Computed values

Task: estimate the LAK ΔSCF on r2SCAN geometries result for an O atom (neighbours Ga at 1.85 Å (which has 4 O), Zn at 2.05 Å (4 O), In at 2.20 Å (5 O), Zn at 2.26 Å (4 O); 2.93 Å from the defect) at an O vacancy holding one H (charge +1; as H on metal; the missing O was bonded to 2 Ga and 1 Zn; nearest metals Ga at 1.9 Å, Zn at 2.4 Å, Ga at 2.9 Å, Ga at 3.0 Å and In at 3.5 Å) in amorphous InGaZnO4 (remark: not checked against measurements; a learned potential made the glass; without the cell's charged background, about 0.2 eV higher per unit of positive charge).
Answer: O 1s core-level shift (CLS) from the mean O binding energy in the pristine film 0.51 eV